Simulation summary

At the r2SCAN+rVV10 level, a Si•(O₂Si) dangling bond near the Si(001)/SiO<sub>2</sub> boundary in interface model 2 (0.9 Å into the amorphous SiO2 from interface 1, total charge 0, reaction: Si-H + HF → Si-F + H2) (remark: one path at one site in one model; not checked against measurements) shows an E(TS) w.r.t. isolated passivated site (q = 0) + gas-phase HF of 0.94 eV, an E<sub>FS</sub> relative to isolated neutral passivated site + HF(g) of -1.64 eV and an E(separated products) − E(separated reactants) of -1.52 eV.